DFT results

A S-for-P substitution in Ir8BaP4 (P-1, no. 2) (1 of 8 replaced) was studied in DFT-LDA (remark: doubtful: it includes the strain energy of another functional's geometry), where its substitution energy equals 0.89 eV.
Within HSE06 hybrid DFT, a (10-11) film of SrO (strontium oxide) (approximately 15 Å thick, with Se on the outermost O sites) is found to have an ionization potential of 6.92 eV.
WMoP2O8F2 (P-1, no. 2) was studied in WC, where its magnetic moment equals 0.17 μB/atom.
Within vdW-DF3-opt2, the (11-20) surface plane of Cu2Hf (P6/mmm, no. 191) (thickness t = 12.7 Å) (remark: doubtful: it includes the strain energy of another functional's geometry) is found to have a surface energy of 2.23 J/m2.
Neutral antisite Nb on the Te sublattice in Nb3Te2 (I4/mmm, no. 139) (Te-rich limit, 25-atom supercell) was studied in vdW-DF-cx (remark: doubtful: it includes the strain energy of another functional's geometry), where its formation energy equals 3.14 eV.
A neutral missing Ag atom (6-fold site) in Ag16Ca6N (Im-3m, no. 229) (46-site supercell, all Δμ = 0 relative to the elemental phases) was studied in r2SCAN+D4, where its formation energy equals 0.76 eV.
The (100) surface plane of Pd7Sc3 (C2/m, no. 12) (thickness t = 21.1 Å) was studied in GGA-PBEsol, where its work function equals 3.72 eV.
Within GGA-PBEsol, a Gd-for-Ba substitution (10-fold site) in BaIrO3 (barium iridate) (C2/c, no. 15) (1 of 6 replaced) is found to have a density of states within about 0.4 eV of the Fermi level of 0.571 states/eV per atom, a spin polarisation near the Fermi level of -0.59 %, a net spin moment of the cell of 7.106 μB and a largest spin moment on one atom of 6.857 μB.
Mg4ZnIn5 (P-1) was studied in GGA-PBEsol (remark: without LO-TO splitting), where its highest zone-center phonon equals 225 cm-1.
A H-for-O substitution in hexagonal zirconium monoxide (1 of 18 replaced) was studied in GGA-PBEsol, where its substitution energy equals 5.45 eV.
RhMo2V3 (P4/mmm, no. 123) was studied in r2SCAN meta-GGA, where its lattice constant a equals 3.045 Å, its lattice constant c equals 9.114 Å, its density equals 8.795 g/cm³, its mean distance to the nearest neighbour equals 2.614 Å and its shortest distance between two atoms equals 2.592 Å.
Within r2SCAN+D3(BJ)-ATM, Y4Ir2Pd (R-3m) is found to have a volume of 22.6 Å³/atom.